Simulation summary

extra hydrogen atom in an interstitial position near the boundary between Al2O3 (amorphous) and In2O3(001) (bixbyite), 1.3 Å on the In2O3 (bixbyite) side of interface 2, bonded to 1 oxygen at charge +1 but to 1 indium at charge -1; TASK (remark: one site in one model; one charge is only metastable; its depth differs with its charge; the same calculation in HSE06 missed its lab check); transition level above valence band of bixbyite In2O3 (+1/-1) 3.40 eV